DFT results

Within ωB97X-D3(BJ), the pre-reaction complex of the gas-phase protolysis Sn(CH₃O)₃Cl + CH₃OH → Sn(CH₃O)₄ + HCl (in the singlet electronic state) is found to have a tin–chlorine distance for the bond that the reaction cleaves of 2.32 Å, a Mayer bond order of the Sn–Cl bond broken in the reaction of 0.94, a hydrogen–oxygen distance for the bond that the reaction cleaves of 0.97 Å, a Mayer bond order of the H–O bond broken in the reaction of 0.95, a r(Sn–O) for the bond made in the reaction of 2.32 Å and a MBO(Sn–O) for the bond formed during the reaction of 0.33.
Within ωB97X-D3(BJ), the gas-phase protolysis SnCl2 + CH3CH(CH3)OH → Sn(CH3CH(CH3)O)Cl + HCl is found to have a reacting Sn-Cl bond length in reactant 1 of 2.35 Å, a Sn–Cl Mayer bond order in the first reactant (reacting bond) of 1.01, a Hirshfeld atomic charge on tin in reactant 1 of 0.49 e, a reacting H-O bond distance in reactant 2 of 0.96 Å and a Mayer bond order of the reacting H-O bond in the second reactant of 0.98.